- Ta in Im-3m, +2.25% shear strain between [001] and [110]: PET-MAD-S 1.6 (machine-learned potential) total energy per atom referenced to zero strain 1.295 meV/atom, shear stress 1.070 GPa
- RuCo4NiAl2 in R-3m, rhombohedral: r²SCAN calculated VBM–CBM gap 0.0 eV
- MgHg4Se2Te3 in I-4m2: GGA-PBEsol enthalpy of formation -0.3 eV atom⁻¹
- IrNiP in P4/nmm, tetragonal: r²SCAN volume 12 Å³ per atom